Calculated properties

Calculations on Ti4O5 (space group I4/m, no. 87) with WC yield a calculated bandgap of 0.0 eV.
Calculations on InAlO3 (space group Cm, no. 8) (-0.75% [001] uniaxial strain) with PW91 yield an electron effective mass m* of 0.25 m0.
Calculations on Ta3Nb2C5 (space group C2/m, no. 12) with LDA yield a heat of formation of -0.7 eV atom⁻¹.
With GLLB-SC, we obtain for Cd5S4Se (space group Cm, no. 8) a direction-averaged hole mass mh (harmonic mean) of 0.405 m0.
With PBEsol, we obtain for α-Ag3VO4 (-1.5% biaxial strain parallel to (001)) (remark: doubtful) a mean high-frequency relative permittivity of 7.193 and a n_avg (long-wavelength limit, mean over directions) of 2.682.
With HSE06@PBE, we obtain for Sr2ZrSnO6 (space group Pmm2) a calculated bandgap of 4.4 eV.
With PBE, we obtain for wurtzite AlN (space group P6_3mc, no. 186) a calculated bandgap of 4.2 eV. As measured, it has a band gap of 6.2 eV (2H, 300 K).
With rev-vdW-DF2, we obtain for WAsI (space group Pm, no. 6) (-1.5% biaxial strain parallel to (001)) a V/N of 23 Å3/atom.